r²SCAN gives Hf on Al's site next to interstitial H in α-Al2O3 in R-3c (charge -2, atom: O with 2 Al at 1.75 to 1.79 Å and 1 Hf at 2.10 Å, 2.1 Å from the defect) (remark: the vacancy's electrons may be shared out unevenly) an O Bader charge q (ground state) of -1.58 e and a Bader charge difference Δq of O (defective minus pristine crystal) of 0.09 e.
r²SCAN on r²SCAN+rVV10 geometries predicts that a surface O atom (bonded to H and Zr, and to In of the adsorbate; 0.4 Å above the adsorbate-free surface's top heavy atom) beside intact adsorbed InMe3 on monoclinic ZrO2(-111) hydroxylated to 4.5 bridged OH groups/nm² (coverage 0.75 per nm²) (remark: a bond of the surface opens) has a ground-state QTAIM charge of O of -1.31 e and a q_Bader(O) with the core hole (hole charge included) of -0.81 e.
r²SCAN on r²SCAN+rVV10 geometries gives an O atom (bonded to N of the surface) of reacted O3 (split into H2NO (with NH2 from the slab, with no bond to the surface) and O2 (on Ga)) on GaN(10-10) slab with each top Ga terminated by a single NH2 and each top N by a single H (coverage 1.01 per nm²) (remark: other products may be lower; less sure, as electrons probably drifted into a level that the hole pulls down) a q_Bader(O) with the core hole (hole charge included) of -0.29 e and a ΔN_Bader of the adsorbate (core-hole state minus ground state, overestimates charge transfer) of 0.65.
r²SCAN on r²SCAN+rVV10 geometries gives a surface O atom (bonded to 2 Hf, and to Zr of the adsorbate; 0.1 Å above the adsorbate-free surface's top heavy atom) beside intact adsorbed ZrCl4 on bare, unpassivated (001) surface of the monoclinic polymorph of HfO2 (coverage 0.95 per nm²) (remark: the surface is metastable, as it has a lower form; partly dissociated, with a bond stretched by over 18%; a bond of the surface opens) a ground-state QTAIM charge of O of -1.29 e and a q_Bader(O) with the core hole (hole charge included) of -0.79 e.